{"compound": "Ge2P2S6", "space_group": "Pc", "method": "r²SCAN+rVV10", "density [g/cm³]": 2.91, "energy above competing phases [meV/atom]": 19, "cohesive energy [eV/atom]": 3.66}
{"compound": "BiRuZr", "space_group": "F4̄3m", "method": "r²SCAN+rVV10", "density [g/cm³]": 10.15, "energy above competing phases [meV/atom]": 122, "cohesive energy [eV/atom]": 5.43, "states at Fermi level [per eV per atom]": 1.26}
{"compound": "O₅Sc₂Sr₃Te", "space_group": "P4/mmm", "method": "r²SCAN+rVV10", "density [g/cm³]": 4.94, "energy above competing phases [meV/atom]": 13, "cohesive energy [eV/atom]": 6.09}
{"compound": "MoZn7", "space_group": "Fm-3m", "method": "GGA-PBEsol", "density [g/cm³]": 8.16, "states at Fermi level [per eV per atom]": 0.31}